Computed values

| Compound | Symmetry | Case | Theory | Remark | Result |
|---|---|---|---|---|---|
| MgHg3Se4 (001) surface | I-42m, No. 121 | top layer a half-occupied layer of Hg, then 2 Se, from the bulk band edges | HSE06 | - | electron affinity χ 5.11 eV |
| SrCuBi | P63/mmc | dilute Sn solute | r2SCAN+rVV10 | it replaces Bi; with a chemical potential of -0.19 eV for the replaced atom | enthalpy of solution from the pure element 0.12 eV |
| Y4TaN5 (110) surface | I4, No. 79 | top layer Y, then N and, on the other side, top layer N, then Y | r2SCAN | - | γ_avg 1.62 J/m2; mean direction-averaged surface stress (tensile positive) 1.1 N/m |
| KNaSmTaO5 | P4/nmm, No. 129 | substitutional Zr on the Sm site (Zr_{Sm}), at the defect's most favorable μ limit | r2SCAN with HSE06 band edges | further charges may be stable | formation energy (EF = Eg/2) 0.04 eV |
| monoclinic ZrO2 | P21/c | N on O's site next to a vacancy of O | HSE06 | at or just beyond a band edge in HSE06 | trap level Et − Ev (-1/-2) 5.21 eV; trap depth Ec − Et (-1/-2) -0.01 eV |
| GaAlN2 | Pmc2_1, No. 26 | vacancy on the N sublattice (V_{N}), Wyck. 2b, frac. coords. 0.5 0.34 0.87 | r2SCAN with HSE06 band edges | further charges may be stable | number of unpaired electrons in the +3 charge state 0.00; number of unpaired electrons in the +2 charge state 1; number of unpaired electrons in the +1 charge state 0.00; number of unpaired electrons in the 0 charge state 1; number of unpaired electrons in the -1 charge state 0.00 |
| gamma-Y2Si2O7 | P21/c | Y migration by the vacancy mechanism, charge: 3, path: the easiest | HSE06 on a learned potential's paths | - | migration barrier 1.66 eV |
| GaAl3N4 | Pm, No. 6 | antisite N on the Ga sublattice (N_{Ga}), at the defect's most favorable μ limit | r2SCAN with HSE06 band edges | - | formation energy (charge +2, Fermi level at VBM) 5.72 eV; formation energy (charge +1, Fermi level at VBM) 6.77 eV; formation energy (charge 0, Fermi level at VBM) 9.15 eV; formation energy (charge -1, Fermi level at VBM) 11.69 eV; formation energy (charge -2, Fermi level at VBM) 15.32 eV; formation energy (charge -3, Fermi level at VBM) 19.35 eV |